We ran DFT-PBEsol on the band of the symmetric C-H stretch of CH3 bonded to N (2 modes per cell) at the reacting site before the step (O)2Hf(NEtMe)2* + H2O → (O)2Hf(NEtMe)(OH)* + HNEtMe (earlier: Hf(NEtMe)4 binds at O-H and loses NEtMe as HNEtMe, then the grafted group loses NEtMe as HNEtMe to another O-H) on amorphous SiO2 with 4.1 OH/nm² (lateral cell size 1.5 nm²) (remark: one small patch, and a learned potential made the glass) and found that its mean length of the stretching bonds is 1.110 Å.